Calculated properties

Measurements on TiSi (Pnma) find a formation enthalpy of -164.6 kJ/mol (298 K). PET-OMat-S (machine-learned potential) gives B27 titanium monosilicide a formation energy per atom of -0.8 eV atom⁻¹.